Within HSE06, magnesium nickel oxide (MgNi$_4$O$_8$) in R$\bar{3}$m is found to have a computed min. direct gap of 1.94 eV.

Mg$_4$Ag$_5$Al intermetallic in P4/mmm was studied in r2SCAN, where its interband contribution to ε$_2$ at 0.5 eV equals 42, its interband contribution to ε$_2$ at 0.75 eV equals 16, its interband contribution to ε$_2$ at 1 eV equals 7.4, its interband contribution to ε$_2$ at 1.25 eV equals 10, its interband contribution to ε$_2$ at 1.5 eV equals 13 and its interband contribution to ε$_2$ at 2 eV equals 25.

Within r2SCAN, Sc2Co3Ga9 in C2/c is found to have a Sc 3d PDOS at E$_F$ (states/eV/Sc atom) of 0.62, a Co 3d PDOS at E$_F$ (states/eV/Co atom) of 0.72, a Ga 4s PDOS at E$_F$ (states/eV/Ga atom) of 0.028 and a Ga 4p PDOS at E$_F$ (states/eV/Ga atom) of 0.18.

Within r²SCAN shifted to the HSE06 gap, sodium lead vanadium oxide (Na$_2$PbV$_2$O$_7$) in R32 is found to have a n(E ⊥ c) at 589 nm of 1.92 and a c-axis refractive index at 589 nm of 1.87.